First-principles data

compound	system	functional	remark	result
amorphous In-Ga-Zn oxide (In:Ga:Zn = 1:1:4)	O vacancy (charge +1; the missing O was bonded to 1 In and 2 Zn; nearest metals Zn at 1.8 Å, In at 1.9 Å, Zn at 1.9 Å, Zn at 2.9 Å and In at 3.0 Å)	LAK on r2SCAN geometries	not checked against measurements; a learned potential made the glass; this form is never the stable one in HSE06	standard deviation of the complete electron paramagnetic resonance line shape from hyperfine coupling to indium, gallium and hydrogen nuclei 118.4 mT; standard deviation of the complete electron paramagnetic resonance line shape from hyperfine coupling to all indium, gallium and hydrogen nuclei but the single largest contributor 2.8 mT; fractional spin participation ratio in a supercell of approximately 160 atoms 0.075
underdense amorphous InGaZnO4 of density 4.75 g/cm³	interstitial H (charge 0; as H on metal; nearest metals Zn at 1.8 Å, Zn at 1.8 Å, In at 2.7 Å, Ga at 2.9 Å and In at 3.1 Å)	r2SCAN	not checked against measurements; a learned potential made the glass; the structure isn't a minimum in HSE06; this form is never the stable one in HSE06	standard deviation of the complete electron paramagnetic resonance line shape from hyperfine coupling to indium, gallium and hydrogen nuclei 14.9 mT; standard deviation of the complete electron paramagnetic resonance line shape from hyperfine coupling to all indium, gallium and hydrogen nuclei but the single largest contributor 7.1 mT; fractional spin participation ratio in a supercell of approximately 170 atoms 0.048
amorphous In-Ga-Zn-O (In:Ga:Zn = 1:3:2)	O vacancy (charge +1; the missing O was bonded to 2 Ga and 1 Zn; nearest metals Ga at 1.7 Å, Ga at 1.7 Å, Zn at 2.6 Å, Ga at 3.3 Å and Zn at 3.5 Å)	LAK on r2SCAN geometries	not checked against measurements; a learned potential made the glass; this form is never the stable one in HSE06	standard deviation of the complete electron paramagnetic resonance line shape from hyperfine coupling to indium, gallium and hydrogen nuclei 84.9 mT; standard deviation of the complete electron paramagnetic resonance line shape from hyperfine coupling to all indium, gallium and hydrogen nuclei but the single largest contributor 16.0 mT; fractional spin participation ratio in a supercell of approximately 170 atoms 0.038
amorphous In-Ga-Zn-O (In:Ga:Zn = 5:1:6)	O vacancy (charge +1)	r2SCAN	not checked against measurements; a learned potential made the glass; such forms are almost never the stable ones; most sites may ionize in a larger cell	rms width of the whole ESR spectrum from In, Ga and H hyperfine splittings (mean of 19 sites) 178.7 mT; standard deviation σ of the entire electron paramagnetic resonance spectrum due to indium, gallium and hydrogen hyperfine splittings, smallest of 19 sites 17.7 mT; total In, Ga and H hyperfine broadening of the ESR signal (1σ), highest of 19 sites 467.3 mT; standard deviation (1σ) across 19 sites of the overall rms ESR linewidth from In, Ga and H hyperfine coupling 135.5 mT
gallium zinc oxide (amorphous, 1 Ga per 2 Zn)	O vacancy (charge +1; the missing O was bonded to 4 Zn; nearest metals Zn at 1.7 Å, Zn at 2.1 Å, Zn at 2.1 Å, Zn at 2.6 Å and Zn at 3.2 Å)	HSE06 on r2SCAN geometries	not checked against measurements; a learned potential made the glass; this form is never the stable one in HSE06	standard deviation of the complete electron paramagnetic resonance line shape from hyperfine coupling to indium, gallium and hydrogen nuclei 4.7 mT; standard deviation of the complete electron paramagnetic resonance line shape from hyperfine coupling to all indium, gallium and hydrogen nuclei but the single largest contributor 1.7 mT; fractional spin participation ratio in a supercell of approximately 160 atoms 0.060
amorphous In-Ga-Zn oxide (In:Ga:Zn = 3:2:1)	interstitial H (charge 0; as H on metal; nearest metals Ga at 1.9 Å, In at 2.4 Å, In at 2.5 Å, In at 2.6 Å and Ga at 2.9 Å)	r2SCAN	not checked against measurements; a learned potential made the glass; this form is never the stable one in HSE06	standard deviation of the complete electron paramagnetic resonance line shape from hyperfine coupling to indium, gallium and hydrogen nuclei 29.0 mT; standard deviation of the complete electron paramagnetic resonance line shape from hyperfine coupling to all indium, gallium and hydrogen nuclei but the single largest contributor 22.0 mT; fractional spin participation ratio in a supercell of approximately 170 atoms 0.029
amorphous In-Ga-Zn oxide (In:Ga:Zn = 1:2:1)	O vacancy (charge +1; the missing O was bonded to 1 In, 2 Ga and 1 Zn; nearest metals Ga at 1.9 Å, Zn at 2.0 Å, In at 2.3 Å, Ga at 2.5 Å and Ga at 3.1 Å)	LAK on r2SCAN geometries	not checked against measurements; a learned potential made the glass; this form is never the stable one in HSE06	standard deviation of the complete electron paramagnetic resonance line shape from hyperfine coupling to indium, gallium and hydrogen nuclei 50.3 mT; standard deviation of the complete electron paramagnetic resonance line shape from hyperfine coupling to all indium, gallium and hydrogen nuclei but the single largest contributor 32.5 mT; fractional spin participation ratio in a supercell of approximately 170 atoms 0.066
amorphous form of Ga2O3	O vacancy holding one H (charge 0; as H on metal; the missing O was bonded to 3 Ga; nearest metals Ga at 2.2 Å, Ga at 2.4 Å, Ga at 2.6 Å, Ga at 3.1 Å and Ga at 3.3 Å)	HSE06 on r2SCAN geometries	not checked against measurements; a learned potential made the glass; this form is never the stable one in HSE06	standard deviation of the complete electron paramagnetic resonance line shape from hyperfine coupling to indium, gallium and hydrogen nuclei 184.5 mT; standard deviation of the complete electron paramagnetic resonance line shape from hyperfine coupling to all indium, gallium and hydrogen nuclei but the single largest contributor 2.3 mT; fractional spin participation ratio in a supercell of approximately 180 atoms 0.014